First-principles data

Formula; System; Functional; Remark; Net s spin on the atom (in its PAW sphere) [electrons]; Net p spin on the atom (in its PAW sphere) [electrons]; Net d spin on the atom (in its PAW sphere) [electrons]
amorphous In-Ga-Zn-O (In:Ga:Zn = 2:1:1); "In atom (neighbours O at 2.02, 2.13, 2.16, 2.18 and 2.20 Å; H at 2.09 Å; nearest metal Zn at 2.88 Å; 2.09 Å from the defect) at an O vacancy holding two H (charge +1; as two H on metals; the missing O was bonded to 1 In, 1 Ga and 1 Zn; nearest metals Zn at 1.7 Å, Ga at 2.0 Å, In at 2.3 Å, Ga at 2.8 Å and Zn at 3.6 Å)"; DFT-r2SCAN; "a learned potential made the glass; the structure isn't a minimum in HSE06; this form is never the stable one in HSE06"; -0.002; 0.001; 0.007
amorphous In-Ga-Zn-O (In:Ga:Zn = 3:2:1); "In atom (neighbours O at 2.08, 2.09, 2.13, 2.33 and 2.49 Å; nearest metal In at 3.18 Å; 2.14 Å from the defect) with the most spin in its sphere at an O vacancy (charge +1; the missing O was bonded to 3 In; nearest metals In at 2.1 Å, In at 2.4 Å, In at 3.2 Å, In at 3.3 Å and Ga at 3.5 Å)"; LAK on r²SCAN geometries; "a learned potential made the glass; it may ionize in a larger cell; this form is never the stable one in HSE06"; 0.080; 0.046; 0.000
amorphous GaZnO_x (Ga/Zn = 1/1); "Zn atom (neighbours O at 1.88, 1.96 and 2.08 Å; nearest metal Ga at 2.58 Å; 2.09 Å from the defect) at an O vacancy (charge +1; the missing O was bonded to 2 Ga and 1 Zn; nearest metals Ga at 1.5 Å, Ga at 2.0 Å, Zn at 2.1 Å, Ga at 3.3 Å and Ga at 3.4 Å)"; LAK on r²SCAN geometries; "a learned potential made the glass; this form is never the stable one in HSE06"; 0.049; 0.062; 0.018
amorphous Ga-Zn oxide (Ga:Zn = 2:1); "Ga atom (neighbours O at 1.83, 1.86 and 1.87 Å; nearest metal Zn at 2.77 Å; 1.63 Å from the defect) with the most spin in its sphere at an O vacancy (charge +1; the missing O was bonded to 3 Ga; nearest metals Ga at 1.6 Å, Ga at 1.9 Å, Ga at 2.2 Å, Zn at 3.4 Å and Ga at 3.5 Å)"; LAK on r²SCAN geometries; "a learned potential made the glass; this form is never the stable one in HSE06"; 0.069; 0.087; 0.007
amorphous Ga-Zn oxide (Ga:Zn = 1:5); "Ga atom (neighbours O at 1.80, 1.81 and 1.87 Å; nearest metal Ga at 2.67 Å; 1.4 Å from the defect) at an O vacancy (charge +1; the missing O was bonded to 2 Ga and 1 Zn; nearest metals Ga at 1.4 Å, Ga at 1.7 Å, Zn at 2.6 Å, Zn at 3.1 Å and Zn at 3.2 Å)"; LAK on r²SCAN geometries; "a learned potential made the glass; the structure isn't a minimum in HSE06; this form is never the stable one in HSE06"; 0.035; 0.080; 0.016
amorphous In-Ga-Zn-O (In:Ga:Zn = 1:3:2); "In atom (neighbours O at 2.05, 2.11, 2.13 and 2.29 Å; nearest metal Ga at 2.90 Å; 4.99 Å from the defect) with the most spin in its sphere at an O vacancy (charge +1; the missing O was bonded to 2 Ga and 1 Zn; nearest metals Zn at 2.0 Å, Ga at 2.3 Å, Ga at 2.4 Å, Ga at 3.0 Å and In at 3.4 Å)"; HSE06 on r²SCAN geometries; "a learned potential made the glass; this form is never the stable one in HSE06"; 0.094; 0.045; 0.017
amorphous In-Ga-Zn-O (In:Ga:Zn = 5:1:6); "In atom (neighbours O at 2.02, 2.06, 2.14, 2.17 and 2.19 Å; nearest metal Ga at 3.07 Å; 2.64 Å from the defect) at an O vacancy (charge +1; the missing O was bonded to 1 In, 1 Ga and 2 Zn; nearest metals Ga at 1.7 Å, Zn at 1.8 Å, Zn at 2.0 Å, In at 2.6 Å and Zn at 3.3 Å)"; HSE06 on r²SCAN geometries; "a learned potential made the glass; this form is never the stable one in HSE06"; -0.002; -0.001; 0.002
low-density a-InGaZnO₄ model with ρ = 5.24 g·cm⁻³; "Ga atom (neighbours O at 1.84, 1.84, 1.90 and 1.92 Å; nearest metal Zn at 3.02 Å; 4.48 Å from the defect) at an O vacancy (charge +1; the missing O was bonded to 1 In and 3 Zn; nearest metals In at 1.9 Å, Zn at 2.3 Å, Zn at 2.3 Å, Zn at 2.5 Å and Ga at 3.8 Å)"; LAK on r²SCAN geometries; "a learned potential made the glass; this form is never the stable one in HSE06"; 0.006; 0.005; 0.001